First-principles data

Si on Al's site in wurtzite AlN in P63mc (in its lowest form at each charge) was studied in HSE06 (remark: not checked against measurements), where its variation in defect formation energy with Fermi level at the top of the valence band, charge state -1, isotropic volume change of -1.5% equals 56 meV, its variation in defect formation energy with Fermi level at the top of the valence band, charge state -1, isotropic volume change of +1.5% equals -68 meV, its formation energy at -2% (001) biaxial strain relative to the unstrained crystal, charge state -1, Fermi level at the valence band maximum equals 91 meV, its change in defect formation energy at -1% strain under uniaxial stress along [100] for charge state -1, most favorable orientation, Fermi level at the VBM equals 10 meV and its change in defect formation energy at +1% strain under uniaxial stress along [100] for charge state -1, most favorable orientation, Fermi level at the VBM equals -58 meV.